Computed values

cluster of 4 Pt atoms on the clean rutile TiO2(110) surface, lowest-energy structure lying parallel to the surface by r²SCAN+rVV10 (remark: depends on the slab's thickness) → shortest Pt-Pt bond length in the cluster 2.46 Å, shortest distance to a surface O atom 2.16 Å, Bader net charge on the supported cluster (positive = electron-deficient) 0.43 e, cluster-projected net spin moment, Hirshfeld scheme 0.0 Bohr magnetons, metal–support adhesion energy of the whole cluster, with the free cluster held in its adsorbed shape (positive if bound) 5.61 eV